Simulation summary

Within GW (G0W0 from r2SCAN), Ag2 Cd1 S1 Se3 Si1 (Cm, No. 8) is found to have a calculated smallest direct band-gap energy Eg,dir of 1.77 eV, a spectral weight of the quasiparticle peak at the VBM of 0.77, a Z factor at the conduction band edge of 0.80, a calculated energy gap including spin-orbit interaction of 1.66 eV and a calculated direct band gap with SOC of 1.74 eV.
Within HSE06, BaPtO3 (P63mc) is found to have a calculated smallest direct band-gap energy Eg,dir of 3.79 eV, a calculated energy gap including spin-orbit interaction of 3.57 eV and a calculated direct band gap with SOC of 3.61 eV.
Within HSE06, Bi2 F7 (P2₁/m, No. 11) is found to have a calculated smallest direct band-gap energy Eg,dir of 2.91 eV, a calculated energy gap including spin-orbit interaction of 2.89 eV and a calculated direct band gap with SOC of 2.99 eV.
Li2BaCaP2 (P-3m1) was studied in HSE06, where its calculated smallest direct band-gap energy Eg,dir equals 1.72 eV and its calculated energy gap including spin-orbit interaction equals 1.37 eV.